- rhombohedral Bi5Sb3 (R3m), +1.6% uniaxial deformation along [11-20], cell otherwise fixed: DFT-r2SCAN ⟨d_NN⟩ 3.015 angstrom, shortest Sb–neighbor distance in the first coordination shell 3.006 angstrom, distance from Sb to its farthest first-shell neighbor 3.018 angstrom
- ScIn2AlO6 (Cm), +1% biaxial strain in the (010) plane: DFT (LDA) distance from Sc to its farthest first-shell neighbor 2.188 angstrom, out-of-plane strain normal to (010) -0.673 %